Compound  Symmetry  System  Theory  Third- to second-order force ratio F_3/F_2 in percent at classical thermal displacements  Γ_4ph as a percentage of Γ_total for heat-carrying phonons  Wigner coherence term as a percentage of total κ_L
wurtz-kesterite ZnLi2GeSe4  -  at 600 K  DFT-r2SCAN  30  20  8
Ti4Ge3Si  P21/m, no. 11  at 300 K  DFT-r2SCAN  14  3  3
scheelite-type HfGeO4  -  at 600 K  DFT-r2SCAN  17  4  9
CoMnTiSi  F-43m, no. 216  at 300 K  DFT-r2SCAN  9  8  0.00